Simulation summary

With PBEsol ΔSCF on r2SCAN+rVV10 geometries, we obtain for a Cl atom (bonded to Al) of intact adsorbed AlCl3 on bare monoclinic HfO2(-111) (coverage 0.76 per nm²) (remark: not checked against measurements) a chemical shift ΔEb of the chlorine 2p3/2 binding energy relative to chlorine bonded to aluminum in AlCl3 vapour of -2.23 eV.
Calculations on a Cl atom (in CH3AlClO3; bonded to Al; accepting an H bond from O) of the adsorbed product of the step O-AlMeCl* + O3 → O-AlCl(CH2-OOOH)* (earlier: AlMe2Cl monomer binds at O-H and loses Me as CH4) on α-cristobalite SiO2(101) surface with 4.9 single silanol groups per nm² (adsorbate coverage of 0.61 per nm²) with r2SCAN ΔSCF on r2SCAN+rVV10 geometries (remark: not checked against measurements; the product may have lower forms) yield an EB(Cl 2p3/2) minus EB of Cl bonded to Al in gaseous AlMe2Cl of -0.44 eV, an initial-state part of the Cl 2p3/2 shift (relative to Cl bonded to Al in gaseous AlMe2Cl) of 0.22 eV and a final-state (screening) part of the Cl 2p3/2 shift (relative to Cl bonded to Al in gaseous AlMe2Cl) of -0.66 eV.
Calculations on a Cl atom (in Cl3Ti; bonded to Ti; one of 2 alike) of reacted TiCl4 (split into Cl3Ti (on In and O) and Cl (on In)) on (111)-oriented bixbyite In2O3 with a bare surface (adsorbate coverage of 0.56 per nm²) with r2SCAN ΔSCF on r2SCAN+rVV10 geometries (remark: not checked against measurements; other products may be lower) yield a chemical shift ΔEb of the chlorine 2p3/2 binding energy relative to chlorine bonded to titanium in TiCl4 vapour of -2.52 eV, an initial-state contribution to the Cl 2p3/2 core-level shift relative to Cl bonded to Ti in gas-phase TiCl4 of -1.25 eV and a core-hole screening part of the Cl 2p3/2 CLS relative to Cl bonded to Ti in an isolated TiCl4 molecule of -1.27 eV.
Calculations on a Cl atom (bonded to 4 Ta of the surface) of reacted WCl5 (split into ClW (on Ta) and 4 × Cl (on Ta)) on clean Ta(110) (adsorbate coverage of 0.81 per nm²) with RPBE ΔSCF on r2SCAN+rVV10 geometries (remark: not checked against measurements; other products may be lower) yield a ΔBE(Cl 2p3/2) vs. Cl bonded to H in HCl(g) (adsorbate-free surface work function Φ added) of -2.82 eV.